First-principles data

Formula & Case & Theory & Y–N distance (center to ligand) [angstrom] & Smallest nitrogen–yttrium–nitrogen angle [deg] & θ$_{max}$(N–Y–N) [deg] \\
\hline
gaseous Y(NHMe)3⁻ & doublet, anion of: tris(methylamido)yttrium & ωB97X-D3(BJ) & 2.190 & 106 & 110 \\